DFT results

[PBEsol] substitutional Cu on the Ni sublattice at the NiAl(110)/N-terminated wurtzite AlN(0001̄) coincidence interface, one solute atom per 0.93 nm², matched at 8:11 surface cells, rotated by 12.4°, AlN strained by 3.7% and -2.7% (remark: not checked against measurements; an idealized interface, with no sites tried inside the AlN): energy change on moving the solute from a substitutional site in bulk NiAl to the most stable segregation site = -0.51 eV